Simulation summary

Q: What does evGW0 from r²SCAN give for Be2GeSiN4 in I-42m, #121?
A: The lowest direct quasiparticle bandgap at the evGW₀ level is 5.37 eV.

Q: What does evGW0 from r²SCAN give for Mg2SeS in P63/mmc?
A: The lowest direct quasiparticle bandgap at the evGW₀ level is 4.64 eV.

Task: estimate the evGW0 from r²SCAN result for SrCaBe2O4 in Pc, #7.
Answer: lowest direct quasiparticle bandgap at the evGW₀ level 7.83 eV

Task: estimate the evGW0 from r²SCAN result for rock-salt CaO in Fm-3m, #225.
Answer: lowest direct quasiparticle bandgap at the evGW₀ level 7.28 eV
In experiments on it, the smallest direct gap is 6.88 eV (NaCl structure, 2 K, at X).